Calculated properties

crystal & space group & case & theory & remark & result \\
\hline
the reaction ScCp2Cl* → Sc(cyclo[CCHCHCHCH])CpCl* + H* on Al/Sc-terminated Al3Sc(111) precovered with 6.9 Cl per nm² & - & 2.03 nm² cell & optB88-vdW//rev-vdW-DF2 & the same calculation in rev-vdW-DF2 missed its lab check on clean surfaces' barriers; an adsorbed state may be short-lived & intrinsic activation energy of the surface step, from the adsorbed reactant 1.24 eV \\
cobalt & P6$_3$/mmc & [$\bar{1}$2$\bar{1}$0]-oriented step edge on the (10$\bar{1}$0) face, (40$\bar{4}$1) vicinal slab, no reconstruction, step height 1 layer, terrace width 15.8 Å, short first interlayer spacing on the terrace, lowest-energy step-edge termination (PBEsol), minimum coordination number 8 at Co, mean for Co sites of coordination number 8 within 2.92 Å & PBEsol & - & z − z$_{bulk}$ (z along the outward normal of the vicinal surface) -0.08 angstrom; mean signed deviation of bond lengths from their bulk values -1.2 %; centroid of the occupied d-projected DOS with respect to E$_F$ -2.04 eV; atomic moment μ$_{at}$ 1.76 μ_B \\
pristine tantalum (110) substrate & - & Si atom (bonded to 2 N and 2 C) of intact adsorbed SiMe2(NMe2)2, surface coverage 0.81 nm⁻² & PBEsol ΔSCF on r2SCAN+rVV10 geometries & its lab check passed, but had no case like this; at best metastable, as a reacted form is lower & Si 2p3/2 binding energy (referenced to the Fermi level, calibrated to one measured line) 102.00 eV \\
the aqueous oxidation of the Si-H bond of Si(SiH3)2(OH)-H (a cluster model of silicon) by H2O2 with HF & - & 3 further explicit waters, etchant at 1 mol/L, its parts already together, an alternative to the lowest path found, multistep oxidation & r2SCAN-D4/SMD//B3LYP-D4 & this method missed its lab check & ΔG‡ at 25 °C (maximum rise in G from the reactants or any prior minimum) 66.8 kJ mol⁻¹ \\
gas-phase dissociative electron attachment e⁻ + FeCpMe(CO)2 → FeCpMe(CO)⁻ + CO & - & - & B2GP-PLYP-D3(BJ)//ωB97X-D3(BJ) & not checked against measurements; the double hybrid and the other functionals disagree; spin-contaminated & thermochemical threshold at 0 K 1.55 eV \\
single Mn atom adsorbed on clean InAs(110) & - & - & rev-vdW-DF2 & the same calculation in r2SCAN+rVV10 missed its lab check on metal adatoms; the adatom is metastable, as it's lower once it enters or rearranges the surface & atomic adsorption energy with respect to the isolated atom (negative means binding) -2.244 eV \\
hexagonal La2O3 & P-3m1 & Hf on La's site, charge +1, on the O site with 4 La at 2.37 to 2.45 Å & r2SCAN & - & Bader partial charge q on one lanthanum atom lying 5.4 Å from the defect center 2.10 e \\
a single Au adatom on monolayer 1T-SnS2 & - & unreacted with the surface & HSE06+D3(BJ)//r2SCAN+rVV10 & the same calculation in r2SCAN+rVV10 missed its lab check; rests on an intact structure that is metastable against reacting with the surface & E$_b$ = E$_{slab}$ + E$_{atom}$ − E$_{slab}$+atom 1.32 eV \\
cubic yttrium oxide & - & Hf-for-Y substitution (HfY), Y site surrounded by 6 O atoms averaging 2.28 Å away, m$_{tot}$(q = 0) = 1 μB, m$_{tot}$(q = -1) = 0 μB, q = 0 not in its ground-state configuration & HISS & this method missed its lab check & ε(0/-) − E$_v$ 6.07 eV; E$_c$ − ε(0/-) 0.35 eV \\
surface step Rh(acac)3* → Rh(acac)2* + acac* on a slab of Rh(111) carrying 0.6 preadsorbed acetylacetonate per nm² & - & 1.57 nm² cell, acac: acetylacetonate & r2SCAN+rVV10//rev-vdW-DF2 & the same calculation in rev-vdW-DF2 missed its lab check on clean surfaces' barriers; an earlier saddle may be higher; the slab's lower magnetic state isn't used; the clean surface's value is doubtful & E$_{TS}$(covered) − E$_{TS}$(clean), both relative to the gas phase 0.69 eV \\
Ir adatom on Au(111) & - & - & r2SCAN+rVV10 & functionals disagree on its spin & closest Au separation at the energetically most favourable adsorption site 2.55 angstrom; z$_{ad}$ − z$_{top}$(clean) at the lowest-energy site 1.75 angstrom; Bader charge in the most favourable adsorption site 0.03 e; unsigned Hirshfeld spin moment of the adatom in its ground-state adsorption site 1.38 μ_B; E$_{hcp}$ − E$_{fcc}$ 0.085 eV \\
monoclinic gallium oxide & - & vacancy–Hf defect pair (VO–HfGa), Ga site with 6 O neighbours at a mean 2.00 Å and O site with 3 Ga neighbours at a mean 1.87 Å, magnetic moment 1 μ_B at q = +2 and 0 μ_B at q = +1, metastable configuration at q = +2 & HSE06 & one charge is never the lowest (negative U); the pair isn't bound at some charges; such values missed their lab check & free-to-bound emission linewidth at 0 K (electron capture in charge state +2) 0.53 eV \\
amorphous ternary oxide containing gallium and zinc in a mole ratio of 1 to 5 & - & O atom (bonded to 1 Ga and 3 Zn; 3.41 Å from the defect) at an O vacancy (charge 0; the missing O was bonded to 2 Ga and 1 Zn; nearest metals Ga at 1.6 Å, Ga at 1.8 Å, Zn at 2.5 Å, Zn at 3.0 Å and Zn at 3.4 Å) & r2SCAN & not checked against measurements; a learned potential made the glass; with the core hole its sign may differ & initial-state O 1s core-level binding energy shift relative to the O average in the defect-free film 0.12 eV; O 1s binding energy shift in the initial-state approximation, relative to the same atom without the defect -0.12 eV \\
AlCl2I adsorbed on Al-terminated NiAl(100) & - & - & RPBE//rev-vdW-DF2 & the same calculation in rev-vdW-DF2 missed its lab check; some starts fell apart, so it may be short-lived & adsorption energy, with more negative values meaning stronger binding -1.98 eV; formation energy taking Al(s), HCl(g), HI(g) and H$_2$(g) as the reference states -4.79 eV \\
zinc oxide & - & vacancy–Ag defect pair (VZn–AgZn), charge +1, spin 1, about C1 symmetry, nucleus: O with 3 Zn at 1.96 to 2.00 Å and 1 Ag at 2.25 Å, 6.22 Å from the atom with the most spin & HSE06 & the ground state is unsure & smallest-magnitude principal value of the ¹⁷O hyperfine tensor -5.76 MHz; oxygen-17 hyperfine interaction tensor eigenvalue with the middle absolute value -6.10 MHz; largest-magnitude principal value of the ¹⁷O hyperfine tensor -45.8 MHz; A$_{iso}$^core(¹⁷O) 11.5 MHz \\
gallium nitride & - & Mg–Fe defect pair (MgGa–FeGa), most stable configuration of each charge state & HSE06 & not checked against measurements & lowest principal elastic dipole moment at charge 0 (positive sign: defect expands the lattice) -0.2 eV; intermediate eigenvalue of the elastic dipole tensor in charge state 0 (positive for lattice expansion) 4.8 eV; highest principal component of the elastic dipole tensor, P$_{max}$ (charge state 0, positive for expansion of the host) 6.0 eV \\
supported Pt_5 cluster on bare RuAl(110) & - & most favorable adsorption geometry found, cluster unreacted with the surface & RPBE & the same calculation in r2SCAN+rVV10 missed its lab check; a larger cell may hold a lower, longer shape & energy gain per atom on clustering of isolated adatoms (positive if clustering is favorable) 0.11 eV; dissociation energy for loss of one atom as an isolated adatom 0.32 eV; E$_{form}$ per atom (vs. bulk metal) -0.14 eV; energy released per atom on forming the adsorbed cluster from free gas-phase atoms (positive if exothermic) 4.97 eV; E$_{frag}$ (3 + 2 atoms, fragments adsorbed) 0.23 eV \\
metal-insulator-metal stack (monoclinic HfO$_2$(001), Ti$_3$AlC(001) electrodes) & - & Ti atom (bonded to 3 O at 2.17 to 2.39 Å, 2 Al at 2.59 to 3.01 Å and 1 Ti at 3.33 Å; 3.2 Å from the defect's centre; 1.0 Å outside the electrode's outer plane) at F on C's site (2.1 Å into the electrode from the electrode's outer plane) in a stack & r2SCAN ΔSCF & atoms' shifts narrowly missed their lab check; one small model of the interface; includes a wider rearrangement of the stack; the stack's own moments are left out & Ti 2p core-level shift (CLS) referenced to the same atom in the defect-free cell 0.07 eV \\
reaction Al(CH3)3* → Al(CH3)2* + CH3* on Ru(10-15) precovered with 2.4 Me-amd per nm² & - & 1.69 nm² cell, Me-amd: N,N'-dimethylacetamidinate & rev-vdW-DF2 & this method missed its lab check on clean surfaces' barriers; an adsorbed state may be short-lived; it may split as it lands; the barrier may be far too high, as the path may not begin at the reactant's lowest pose & intrinsic activation energy of the surface step, from the adsorbed reactant 0.53 eV \\
interstitial carbon near the 4H-SiC(0001)/Al$_2$O$_3$ interface & - & 2.8 Å into the amorphous Al2O3 from interface 1, the Si face, (0001), of 4H-SiC against Al2O3, bonded to 1 Al + 2 O at charge +2, bonded to 2 Al + 1 H + 1 O at charge -2 & HSE06 & one site in one model; a metastable level; its depth differs with its charge; this method missed its lab check & trap energy E$_T$ − E$_V$ for the +2/+1 transition, with E$_V$ of 4H-SiC 1.10 eV; +2/+1 transition level below the CBM of 4H-SiC 2.03 eV; (+2/+1) charge transition level above the a-Al$_2$O$_3$ VBM 2.98 eV; E$_c$ − E(+2/+1), amorphous Al$_2$O$_3$ 2.46 eV \\
hydroxylated α-Al$_2$O$_3$(0001) (15.3 bridging OH/nm²) & - & band of the Mo-F stretch of F bonded to Mo (the higher in wavenumber of 2 such; one mode per cell) at the reacting site after the step O-H* + MoF6 → O-MoF5* + HF, A$_{cell}$ = 1.4 nm² & PBEsol & not checked against measurements; the product may have lower forms & surface-normal component of the infrared intensity per cell 74 km/mol \\
amorphous In-Ga-Zn oxide (In:Ga:Zn = 1:2:1) & - & O atom (bonded to 1 In and 2 Ga; 2.87 Å from the defect) at an O vacancy holding one H (charge +1; as H on metal; the missing O was bonded to 2 Ga and 1 Zn; nearest metals Ga at 1.7 Å, Zn at 2.2 Å, Ga at 2.9 Å, Ga at 3.0 Å and Zn at 3.3 Å) & HSE06 on r2SCAN geometries & such values missed their lab check; a learned potential made the glass; includes a lasting rearrangement of the glass & ¹⁷O quadrupolar coupling constant C_Q 5.12 MHz \\
HfZrO4 & Pc & Ga on Hf's site next to a vacancy of O, polar orthorhombic phase, Hf and Zr in alternate (001) planes, charge -2, spin 1/2, on the O site with 2 Hf and 1 Zr at a mean 2.11 Å, about C1 symmetry, nucleus: Zr with 7 O at 2.04 to 2.25 Å, 3.52 Å from the atom with the most spin & PBEsol on HSE06 geometries & hardly checked against measurements for such a metal; much of the isotropic part may be the PAW potential's error; the isotropic part is numerically unsure by about 3 MHz; the orbital term is left out, and may be large; the isotropic part lacks core polarization & a$_{iso}$(⁹¹Zr) -7.99 MHz \\
Si2N2O & Cmc21 & sinoite structure, axes c < b < a, in tension along [001], other stresses relaxed & r2SCAN & - & elastic strain energy per atom under a tensile strain of 15% 253.4 meV atom⁻¹; elastic strain energy per atom under a tensile strain of 17.5% 334.0 meV atom⁻¹; elastic strain energy per atom under a tensile strain of 20% 419.0 meV atom⁻¹; elastic strain energy per atom under a tensile strain of 22.5% 504.2 meV atom⁻¹; elastic strain energy per atom under a tensile strain of 25% 584.6 meV atom⁻¹ \\
abstraction Pt(CH$_3$)$_2$(CO)$_2$(g) + NH$_2$(g) → Pt(CH$_2$)(CH$_3$)(CO)$_2$(g) + NH$_3$(g) & - & - & PBE0-D3(BJ)//ωB97X-D3(BJ) & the same calculation in ωB97M-V missed its lab check on transition metals' reaction enthalpies & ΔH$_{rxn}$ at 298 K -40.5 kJ mol⁻¹ \\
gaseous TeH(SH) & - & name: hydrido(sulfanyl)tellurium & G0W0@ωB97X-D3(BJ)//ωB97X-D3(BJ) & - & binding energy of the occupied level numbered 1 from the HOMO, degenerate sets counted once 8.7 eV \\
dissociation of adsorbed HCl into adsorbed Cl and H on Al-terminated Al$_3$Ti(110) precovered with 11.4 Cl per nm² & - & lateral cell area: 1.4 nm² & rev-vdW-DF2 & this method missed its lab check on clean surfaces' barriers; the surface itself rearranges; the layer rearranges into a lower form than its reference; an adsorbed state may be short-lived; the layer has a lower arrangement that the search missed; counts from the reactant's rearranged layer; the top may be too high, as its layer is in a higher form than the reactant's; may include a further rebuilding of the surface & intrinsic activation energy of the surface step, from the adsorbed reactant 0.50 eV; activation barrier for the back reaction starting from separately adsorbed products 1.23 eV \\
cadmium-doped wurtzite ZnO (8.33% of cation sites) & - & (0001) film, ε$_{xx}$ = ε$_{yy}$ = +1%, single SQS cell (Zn$_{44}$Cd$_4$O$_{48}$) & r2SCAN+rVV10 & - & unit-cell volume per cation site 24.24 Å^3; c-to-a ratio 1.573; mean dimensionless internal parameter, u 0.3863; mean in-plane stress (tensile positive) 2.0 GPa \\
interstitial H near the interface of amorphous HfO2 on amorphous In2O3 & - & 2.3 Å into the amorphous In2O3 from interface 1, bonded to 1 O at charge +1, bonded to 2 In at charge -1, Fermi level at the VBM of amorphous In2O3, against H2 molecules & HSE06 & one site in one model; includes a wider rearrangement of the stack; not checked against measurements & defect formation energy in charge state +1 -3.31 eV \\
amorphous ternary oxide containing gallium and zinc in a mole ratio of 1 to 2 & - & Ga atom (bonded to 5 O; 2.40 Å from the defect) at interstitial H (charge +1; as a hydroxyl; nearest metals Ga at 2.4 Å, Zn at 2.5 Å, Zn at 2.6 Å, Zn at 2.8 Å and Ga at 2.9 Å) & r2SCAN & such values missed their lab check; a learned potential made the glass; includes a lasting rearrangement of the glass & C_Q(⁷¹Ga) -12.8 MHz; electric field gradient asymmetry parameter 0.29 \\
the gas-phase protolysis Pt(CH3)(cod)F + HF → Pt(cod)F2 + CH4 & - & cod: 1,5-cyclooctadiene & transition-state theory with Eckart tunneling on PW6B95-D3(BJ)//ωB97X-D3(BJ) & the same calculation in ωB97M-V missed its lab check on rates & log10 k at 100 °C (high-pressure limit, k in cm³ molecule⁻¹ s⁻¹) -30.8; log10 k at 200 °C (high-pressure limit, k in cm³ molecule⁻¹ s⁻¹) -27.2; log10 k at 300 °C (high-pressure limit, k in cm³ molecule⁻¹ s⁻¹) -24.8; log10 k at 400 °C (high-pressure limit, k in cm³ molecule⁻¹ s⁻¹) -23.1 \\
the gas-phase abstraction SiF4 + CH3 → SiF3 + CH3F & - & - & transition-state theory with Eckart tunneling on r2SCAN-D4//ωB97X-D3(BJ) & - & log10 k at 200 °C (high-pressure limit, k in cm³ molecule⁻¹ s⁻¹) -39.1 \\